Calculated properties

According to transition-state theory on HSE06-D3(BJ)//r2SCAN+rVV10, bis(ethylcyclopentadienyl)ruthenium adsorbed on a full inhibitor layer of phenylphosphonic acid (bound by PhPO3H2 + OH* → PC6H6O3* + H2O; 3.4 per nm²) on non-crystalline SiO2 with 4.1 surface OH groups per square nanometer (1.45 nm² cell) (remark: not checked against measurements; one patch of a glass that a learned potential made; the slab has a lower form; with estimated vibrations) has an Arrhenius activation energy for molecular desorption (250 °C) of 0.64 eV, a log10 of the rate constant for non-dissociative desorption in s⁻¹ at 150 °C of 10.6, a log10 of the rate constant for non-dissociative desorption in s⁻¹ at 250 °C of 12.1 and a log10 of the rate constant for non-dissociative desorption in s⁻¹ at 350 °C of 13.0.
At the transition-state theory on optB88-vdW//r2SCAN+rVV10 level, HfCl4 adsorbed on a full inhibitor layer of 1,3-dimethylimidazol-2-ylidene (bound by IMe + H* → C5H9N2*; 0.8 per nm²) on non-crystalline HfO2 with 6.7 surface OH groups per square nanometer (1.19 nm² cell) (remark: not checked against measurements; one patch of a glass that a learned potential made; with estimated vibrations) shows an Arrhenius activation energy for molecular desorption (250 °C) of 3.05 eV, a log10 of the rate constant for non-dissociative desorption in s⁻¹ at 150 °C of -18.1, a log10 of the rate constant for non-dissociative desorption in s⁻¹ at 250 °C of -11.2 and a log10 of the rate constant for non-dissociative desorption in s⁻¹ at 350 °C of -6.5.